DFT results

The (110) surface of In2Se (space group C2/m) (7.8-Å-thick slab) was studied in DFT-PBEsol, where its surface energy equals 0.32 J/m2.